Computed values

With r2SCAN+rVV10, we obtain for one HF molecule on free-standing graphene with a divacancy whose 4 rim atoms are replaced by O a zero-point energy correction at the permeation transition state relative to the free gas of 0.125 eV.
Calculations on one He atom on free-standing graphene with a Stone-Wales defect with r2SCAN+rVV10 yield a zero-point energy correction at the permeation transition state relative to the free gas of 0.183 eV.
Calculations on a single H2S molecule on free-standing 1L h-BN with a triangular N-centred four-atom vacancy whose 6 edge atoms are replaced by O with r2SCAN+rVV10 yield a zero-point energy correction at the permeation transition state relative to the free gas of 0.127 eV.